Computed values

compound & symmetry & theory & bulk elastic modulus [GPa] \\
\hline
rhombohedral Zn₂Fe₃CrO₈ & R3̄m & r2SCAN+U & 188 \\
orthorhombic CaSc₄O₆ & Cmcm & r²SCAN & 162 \\
hexagonal LaPdPb & P6̄2m & r²SCAN & 81 \\
monoclinic AgGaTeS & Cc & r2SCAN+rVV10 & 58 \\
monoclinic Bi₃AsTe₆ & Cm & r2SCAN+D4 & 26 \\
β-BaV₂(P₂O₇)₂ & - & r2SCAN+U & 56 \\
orthorhombic Y₆Al₃O & Cmc2₁ & r2SCAN+rVV10 & 60 \\
antiperovskite La₃InO & - & r2SCAN+rVV10 & 73 \\
tetragonal Cu₈Ge & I4/mmm & GGA-PBEsol & 161 \\
orthorhombic AcHf₄N₆ & Cmcm & r²SCAN & 216 \\
monoclinic Mg₃Pd₇As₄ & C2/m & r²SCAN & 115 \\
rhombohedral LuScO₂ & R3̄m & r²SCAN & 131 \\
cubic Sr₄Al₆O₁₃ & I4̄3m & r²SCAN & 93 \\
monoclinic Sc₂O₂(TeO₃) & P2₁/c & r²SCAN & 88 \\
tetragonal Y₇TaPd₄₀Sn₈ & I4/mmm & r²SCAN & 139 \\
monoclinic Hf₂Ni₆Pt & C2/m & r²SCAN & 212 \\